Formula  Space group  Case  Functional  Surface energy [J/m²]  experiment
Cd₄OS₃  Pmn2₁, #31  (2 1 0) face  r2SCAN+rVV10  0.60  -
Cd₂Si₂As₃P  C2, #5  (3 0 1̄) face  r²SCAN  0.69  -
SiTe  Cmc21  (010) surface  r2SCAN+rVV10  0.16  -
AlCo₄Mn₃  I4/mmm, #139  (1 0 3) face  r²SCAN  2.63  -
LiMnH3  Pmmn  (101) surface  r²SCAN  0.57  -
Y2IrO6  P21/c  (10-2) surface  r²SCAN  0.74  -
Ni₁₂Fe₃Li  Im3̄m, #229  (2 1 1) face  r²SCAN  2.48  -
A-type Y₂O₃  P3̄m1, #164  (011̄1) face  r²SCAN  1.04  Y2O3 (cubic, Ia-3): mean surface energy 1.66 J/m² (surface enthalpy)